Within GGA-PBEsol, Ti5Ru (Cmmm) (+3% uniaxial strain along [100]) is found to have a calculated band gap of 0.00 eV.
Ca2AuZn3 (R-3m) was studied in GGA-PBEsol, where its resistivity times mean free path, ρλ (in the basal plane) equals 10.39 10⁻¹⁶ Ω m², its resistivity times mean free path, ρλ (along c) equals 12.42 10⁻¹⁶ Ω m², its Poisson's ratio (Hill average) equals 0.292, its longitudinal speed of sound in a polycrystal equals 3.982 km/s, its transverse speed of sound in a polycrystal equals 2.158 km/s and its elastic Debye temperature equals 267.5 K.